First-principles data

| Compound | System | Theory | Remark | Result |
|---|---|---|---|---|
| 2H-MoSe2 (P63/mmc) with Fe on 4.17% of the Mo sites (6.7×10²⁰ cm⁻³) | bulk layered crystal, periodic array of neutral dopants, at the undoped r2SCAN+rVV10 lattice, site symmetry mm2, no spin-orbit coupling | TASK on r2SCAN+rVV10 geometries | not checked against measurements; another form is close in energy, and other methods may prefer it | calculated average energy of the lowest majority-spin dopant band in the gap above the VB edge 0.09 eV; calculated low-energy edge of the first majority-channel impurity band in the forbidden gap, referenced to the valence band edge 0.07 eV; calculated lowest majority-spin in-gap IB top above the VBM 0.12 eV; occupation of the lowest majority-spin impurity-derived band between the VBM and CBM 100 %; Fe site-projected fraction of the lowest majority-channel impurity band in the gap 7 %; fraction on the neighbours of Fe of the lowest majority-spin impurity band in the gap 12 % |
| P6_3mc AlN with a substitutional Te_N concentration of 6.7×10²⁰ cm⁻³ (1.39% of N sites) | periodic array of neutral dopants, at the undoped r2SCAN lattice, site symmetry m, no spin-orbit coupling | r2SCAN meta-GGA | not checked against measurements; the valence band edge is ill-defined | calculated average energy of the lowest majority-spin dopant band in the gap above the VB edge 0.53 eV; calculated low-energy edge of the first majority-channel impurity band in the forbidden gap, referenced to the valence band edge 0.33 eV; calculated lowest majority-spin in-gap IB top above the VBM 0.73 eV; occupation of the lowest majority-spin impurity-derived band between the VBM and CBM 100 %; Te site-projected fraction of the lowest majority-channel impurity band in the gap 39 %; fraction on the neighbours of Te of the lowest majority-spin impurity band in the gap 7 % |
| cerium-doped α-Ga2O3 (R-3c), 3.12% Ga-site substitution, 1.3×10²¹ cm⁻³ | periodic array of neutral dopants, at the undoped r2SCAN lattice, no spin-orbit coupling | HSE06 on r2SCAN geometries | not checked against measurements; the valence band edge is ill-defined | calculated average energy of the lowest majority-spin dopant band in the gap above the VB edge 0.18 eV; calculated low-energy edge of the first majority-channel impurity band in the forbidden gap, referenced to the valence band edge 0.04 eV; calculated lowest majority-spin in-gap IB top above the VBM 0.28 eV; occupation of the lowest majority-spin impurity-derived band between the VBM and CBM 100 %; Ce site-projected fraction of the lowest majority-channel impurity band in the gap 7 %; fraction on the neighbours of Ce of the lowest majority-spin impurity band in the gap 46 % |
| MgZnO2 (Pmc2₁) with 12.5% W substitution for Mg (2.6×10²¹ cm⁻³) | ordered alloy, periodic array of neutral dopants, at the undoped r2SCAN lattice, no spin-orbit coupling | r2SCAN meta-GGA | not checked against measurements; the host is distorted throughout the cell | calculated average energy of the lowest majority-spin dopant band in the gap above the VB edge 1.81 eV; calculated low-energy edge of the first majority-channel impurity band in the forbidden gap, referenced to the valence band edge 1.39 eV; calculated lowest majority-spin in-gap IB top above the VBM 1.97 eV; occupation of the lowest majority-spin impurity-derived band between the VBM and CBM 100 %; W site-projected fraction of the lowest majority-channel impurity band in the gap 23 %; fraction on the neighbours of W of the lowest majority-spin impurity band in the gap 18 % |
| 3C-SiC (F-43m) with Be on 3.12% of the C sites (1.5×10²¹ cm⁻³) | periodic array of neutral dopants, at the undoped r2SCAN lattice, site symmetry -42m, no spin-orbit coupling | TASK on r2SCAN geometries | not checked against measurements; another form is close in energy, and other methods may prefer it; the valence band edge is ill-defined | calculated average energy of the lowest majority-spin dopant band in the gap above the VB edge 0.34 eV; calculated low-energy edge of the first majority-channel impurity band in the forbidden gap, referenced to the valence band edge 0.14 eV; calculated lowest majority-spin in-gap IB top above the VBM 0.75 eV; occupation of the lowest majority-spin impurity-derived band between the VBM and CBM 100 %; Be site-projected fraction of the lowest majority-channel impurity band in the gap 25 %; fraction on the neighbours of Be of the lowest majority-spin impurity band in the gap 28 % |
| O-doped GaAlAs2 (P-4m2, 1.4×10²¹ cm⁻³, 6.25% of As sites substituted) | ordered alloy, periodic array of neutral dopants, at the undoped r2SCAN lattice, site symmetry mm2, no spin-orbit coupling | LAK on r2SCAN geometries | not checked against measurements; another form is close in energy, and other methods may prefer it | calculated average energy of the lowest majority-spin dopant band in the gap above the VB edge 0.92 eV; calculated low-energy edge of the first majority-channel impurity band in the forbidden gap, referenced to the valence band edge 0.56 eV; calculated lowest majority-spin in-gap IB top above the VBM 1.02 eV; occupation of the lowest majority-spin impurity-derived band between the VBM and CBM 100 %; O site-projected fraction of the lowest majority-channel impurity band in the gap 9 %; fraction on the neighbours of O of the lowest majority-spin impurity band in the gap 43 % |